First-principles data

Crystal & Symmetry & System & Method & Remark & Substitution energy E$_{sub}$ [eV] \\
\hline
AlAg$_{2}$ & P4/nmm & Pt$_{\mathrm{Ag}}$ (next to 12 Ag), 1 in 16 & DFT (PBEsol) & - & -0.09 \\
Mg3Cd2ZnTe6 & P-4m2 & Bi substituting for Te (site 2 of 3), 1 in 24 & SCAN+rVV10 & doubtful: it includes the strain energy of another functional's geometry & 2.29 \\